L21 ZrCo2Al, substitutional Ge on the Al site (Ge_Al), substituted fraction x = 1/8 by PET-OMat-S (machine-learned potential) => substitution energy 0.35 eV
CaMn4Al8 (space group Immm) by DFT (LDA) (remark: not the ground state; doubtful) => density of states N(E) averaged over approximately EF ± 0.4 eV 0.767 states/eV per atom
Y3PtAu2In3 (space group P-62m), (10-10) surface, 19.9 Å film by vdW-DF3-opt1 (remark: doubtful: it includes the strain energy of another functional's geometry) => E_surf 1.52 J/m2
Sc3In3Ga2N8 (space group P2/m), substitutional Sn on the Ga site (Sn_Ga) (site 2 of 2), substituted fraction x = 1/4 by r²SCAN+D3(BJ)-ATM => substitution energy 1.67 eV
MgSc6SnN8 (space group P-42m), substitutional Bi on the Sn site (Bi_Sn), substituted fraction x = 1/4 by DFT (PBEsol) => substitution energy 2.30 eV
4Hb-tantalum disulfide (space group P6_3/mmc), substitutional Sb on the Ta site (Sb_Ta) (site 1 of 2), substituted fraction x = 1/12 by MS-PBEl => density of states N(E) averaged over approximately EF ± 0.4 eV 0.504 states/eV per atom
Zr2Nb2Fe4AsP3 (space group Pm) by DFT (LDA) => density of states N(E) averaged over approximately EF ± 0.4 eV 0.690 states/eV per atom
Bi3SbSe3Te3 (space group Cm), substitutional Pb on the Bi site (Pb_Bi) (site 2 of 3), substituted fraction x = 1/9 by r²SCAN+D3(BJ) (remark: doubtful: the moment doesn't fit the electron count, so bands are partly filled on this k-mesh) => calculated largest energy gap near the Fermi level 0.496 eV, calculated energy separation between the highest filled and lowest empty states 0.000 eV
CuGa5 (space group I4/mcm), substitutional Ni on the Cu site (Ni_Cu), substituted fraction x = 1/4 by DFT (PBEsol) => density of states N(E) averaged over approximately EF ± 0.4 eV 0.279 states/eV per atom
HfSbS4, substitutional P on the S site (P_S) (next to 2 Hf and 1 Sb) in a sheet, substituted fraction x = 1/24 by HSEsol (remark: doubtful) => work function Φ 5.98 eV
SrMoN3 (space group P1), Nb substituting for Mo (site 1 of 2), 1 in 6 by DFT (PBEsol) => net spin magnetization integrated over the cell 1 μ_B, largest local magnetic moment (spin contribution) 0.179 μ_B
zircon-type yttrium orthovanadate, substitutional Re on the Y site (Re_Y), substituted fraction x = 1/8 by hybrid DFT (HSE06) (remark: doubtful) => calculated largest energy gap near the Fermi level 2.404 eV; vs lab value: undoped YVO4 (I41/amd): band gap = 3.8 eV